First-principles data

Within PBE+rVV10L, trigonal SnSe2 (P-3m1) (on the lattice of PtSe2) is found to have a mean density of states in a window of roughly ±0.2 eV centred on E_F of 0.324 states/eV per atom.
monoclinic WTa5N3 (Cm) was studied in r2SCAN+rVV10, where its mean density of states in a window of roughly ±0.2 eV centred on E_F equals 0.424 states/eV per atom.
Within GGA-PBEsol, monoclinic Zn3Ni3Ge2 (Pm) (+1.5% biaxial strain in the (001) plane, other dimensions held) is found to have a mean density of states in a window of roughly ±0.2 eV centred on E_F of 0.403 states/eV per atom, an energy difference ΔE with respect to the unstrained lattice of 5.154 meV/atom and an average in-plane stress (tensile positive) of 4.274 GPa.
Li2RhIn (F-43m) was studied in PW91, where its mean density of states in a window of roughly ±0.2 eV centred on E_F equals 0.369 states/eV per atom and its ⟨v_F⟩ equals 7.341 10⁵ m/s.
L21 ZnNi2Ge was studied in r²SCAN, where its mean density of states in a window of roughly ±0.2 eV centred on E_F equals 0.443 states/eV per atom and its ⟨v_F⟩ equals 6.852 10⁵ m/s.
Within GGA-PBE, monoclinic Ni3PdGe2Si2 (Pm) (+2% biaxial strain in the (001) plane, other dimensions held) is found to have a mean density of states in a window of roughly ±0.2 eV centred on E_F of 0.346 states/eV per atom, an energy difference ΔE with respect to the unstrained lattice of 9.546 meV/atom and an average in-plane stress (tensile positive) of 5.679 GPa.
cubic SnPdCu2 (F-43m) (on the lattice of Cu2NiSn) was studied in RPBE, where its mean density of states in a window of roughly ±0.2 eV centred on E_F equals 0.282 states/eV per atom and its ⟨v_F⟩ equals 11.38 10⁵ m/s.
beta′-ZnAg (-2% biaxial strain in the (001) plane) was studied in MS2, where its mean density of states in a window of roughly ±0.2 eV centred on E_F equals 0.241 states/eV per atom and its ⟨v_F⟩ equals 14.15 10⁵ m/s.
Within GGA-PBEsol, trigonal CrMo3N4 (P-3m1) (-0.8% uniaxial strain along [1-100]) is found to have a mean density of states in a window of roughly ±0.2 eV centred on E_F of 0.564 states/eV per atom, an energy difference ΔE with respect to the unstrained lattice of 0.956 meV/atom and an axial stress under uniaxial loading (tensile positive) of -4.162 GPa.
Within GGA-PBEsol, orthorhombic ordered W0.5Mo0.5N (Imm2) (+1% uniaxial strain along [100]) (remark: doubtful: the average over energy may be far from the value at the Fermi level itself, and can even change the other way) is found to have a mean density of states in a window of roughly ±0.2 eV centred on E_F of 0.421 states/eV per atom.
Within r²SCAN, SrHg2Si2 (I4/mmm) is found to have a mean density of states in a window of roughly ±0.2 eV centred on E_F of 0.184 states/eV per atom.
hexagonal PbNi4MgSi2 (P-6m2) was studied in GGA-PBEsol, where its mean density of states in a window of roughly ±0.2 eV centred on E_F equals 0.299 states/eV per atom.
hexagonal Sb2Te (P-3m1) was studied in GGA-PBE (remark: doubtful), where its mean density of states in a window of roughly ±0.2 eV centred on E_F equals 0.088 states/eV per atom.
An isolated sheet of SnTiSe4 was studied in LDA (remark: doubtful), where its mean density of states in a window of roughly ±0.2 eV centred on E_F equals 0.219 states/eV per atom.
Within GGA-PBEsol, PbSi4C3Ge2 (P3m1) (remark: doubtful) is found to have a mean density of states in a window of roughly ±0.2 eV centred on E_F of 0.208 states/eV per atom.
Within PW91, cubic NbN (Fm-3m) is found to have a mean density of states in a window of roughly ±0.2 eV centred on E_F of 0.465 states/eV per atom and a ⟨v_F⟩ of 8.349 10⁵ m/s.
Within rVV10, monoclinic Pb2Si2Se3Te3 (Cm) is found to have a mean density of states in a window of roughly ±0.2 eV centred on E_F of 0.296 states/eV per atom.
perovskite-type InSc3B (at 6 GPa) was studied in LAK, where its mean density of states in a window of roughly ±0.2 eV centred on E_F equals 0.827 states/eV per atom.
hexagonal Zn2ScTe3F (P-6m2) was studied in GGA-PBE, where its mean density of states in a window of roughly ±0.2 eV centred on E_F equals 0.128 states/eV per atom.
tetragonal FeMnCaAs2 (I-4m2) was studied in LAK, where its mean density of states in a window of roughly ±0.2 eV centred on E_F equals 0.482 states/eV per atom, its spin polarization near the Fermi level equals -1.74 % and its max. atomic spin moment m_s equals 3.304 μB.
monoclinic NiPdPtCo (Pm) (+1% biaxial strain in the (001) plane) was studied in GGA-PBEsol, where its mean density of states in a window of roughly ±0.2 eV centred on E_F equals 1.276 states/eV per atom, its spin polarization near the Fermi level equals -64.30 %, its max. atomic spin moment m_s equals 1.913 μB, its energy difference ΔE with respect to the unstrained lattice equals 2.178 meV/atom and its average in-plane stress (tensile positive) equals 2.676 GPa.
Within revPBE, orthorhombic BiGaNi2 (Pmn21) (+0.8% biaxial strain in the (001) plane) is found to have a mean density of states in a window of roughly ±0.2 eV centred on E_F of 0.608 states/eV per atom.
Within LDA, trigonal ordered ZrSe0.5Te1.5 (P3m1) (on the lattice of Mo2SeTe3) is found to have a mean density of states in a window of roughly ±0.2 eV centred on E_F of 0.906 states/eV per atom.
rock-salt YSb (Fm-3m) was studied in AM05, where its mean density of states in a window of roughly ±0.2 eV centred on E_F equals 0.150 states/eV per atom.
orthorhombic NbCoO4 (Cmmm) (at 15 GPa) was studied in WC, where its mean density of states in a window of roughly ±0.2 eV centred on E_F equals 0.316 states/eV per atom.
Within LDA, monoclinic PtWS2Se2 (C2/m) is found to have a mean density of states in a window of roughly ±0.2 eV centred on E_F of 0.453 states/eV per atom.
Within GGA-PBE, MnP-type CrP (Pnma) is found to have a mean density of states in a window of roughly ±0.2 eV centred on E_F of 0.812 states/eV per atom.
tetragonal Ni8CO (P4/mmm) (no spin) was studied in r²SCAN, where its mean density of states in a window of roughly ±0.2 eV centred on E_F equals 1.415 states/eV per atom and its total energy minus that of the run with ferromagnetic starting moments equals 34.91 meV per Ni atom.
tetragonal WGeSi (I4mm) (+1.5% biaxial strain in the (001) plane, other dimensions held) was studied in GGA-PBE, where its mean density of states in a window of roughly ±0.2 eV centred on E_F equals 0.175 states/eV per atom, its ⟨v_F⟩ equals 4.549 10⁵ m/s, its energy difference ΔE with respect to the unstrained lattice equals 9.340 meV/atom and its average in-plane stress (tensile positive) equals 6.636 GPa.
TiCrS2 (P-3m1) was studied in BLYP, where its mean density of states in a window of roughly ±0.2 eV centred on E_F equals 0.604 states/eV per atom, its ⟨v_F⟩ equals 2.788 10⁵ m/s, its spin polarization near the Fermi level equals -5.62 % and its max. atomic spin moment m_s equals 3.477 μB.
Au (I4/mmm) was studied in GGA-PBEsol, where its mean density of states in a window of roughly ±0.2 eV centred on E_F equals 0.284 states/eV per atom, its ⟨v_F⟩ equals 13.74 10⁵ m/s, its single-crystal elastic constant C11 equals 158.9 GPa, its single-crystal elastic constant C12 equals 164.4 GPa, its single-crystal elastic constant C13 equals 163.8 GPa and its single-crystal elastic constant C33 equals 237.5 GPa.
orthorhombic SnNbPb2O6 (Pmm2) was studied in GGA-PBE, where its mean density of states in a window of roughly ±0.2 eV centred on E_F equals 0.252 states/eV per atom.